{"formula": "zinc titanium nitride", "sg": "Pmc21, #26", "xc": "r²SCAN", "first-step O2 uptake by mass [%]": 34.0}
{"formula": "Li2MgAs2", "sg": "P31m, #157", "xc": "r2SCAN+rVV10", "first-step O2 uptake by mass [%]": 8.5}
{"formula": "molybdenum sulfoselenide", "sg": "P-3m1, #164", "xc": "r2SCAN+rVV10", "first-step O2 uptake by mass [%]": 7.7}
{"formula": "LiCuIn2Te4", "sg": "P2221, #17", "xc": "r2SCAN+rVV10", "first-step O2 uptake by mass [%]": 3.9}